Calculations on the band of the Mo-O stretch of O bonded to Mo and Si (mixed with the skeletal bend at Si bonded to O and three Si; one mode per cell) at the reacting site after the step MoO2Cl2 → MoO2Cl* + Cl* on bare Si(100), with buckled dimers (p(2×2)) (1.2 nm² cell) with PBEsol (remark: not checked against measurements; the product may have lower forms) yield an infrared intensity (per cell, field normal to the surface) of 0.4 km/mol.

With r²SCAN+rVV10, we obtain for the band of the N-H stretch of hydrogen-bonded NH bonded to two Si (the higher in wavenumber of 2 such; one mode per cell) at the reacting site after the step N-H* + SiMe3Cl → N-SiMe2Cl* + CH4 on β-Si3N4(0001) with 6.0 NH2 and 6.0 NH per nm² (1.5 nm² cell) (remark: not checked against measurements; the product may have lower forms) an infrared intensity (per cell, field normal to the surface) of 18 km/mol.

Calculations on the band of the bend of CH bonded to two C (mixed with the C-C stretch of CH bonded to two C; the 2nd highest in wavenumber of 6 such; one mode per cell) at the reacting site after the step O-H* + SiPh(OMe)3 → O-SiPh(OMe)2* + MeOH on amorphous SiO2 with 4.1 OH per nm² (1.5 nm² cell) with PBEsol (remark: not checked against measurements; one small patch, and a learned potential made the glass; the product may have lower forms) yield an infrared intensity (per cell, field normal to the surface) of 0.3 km/mol.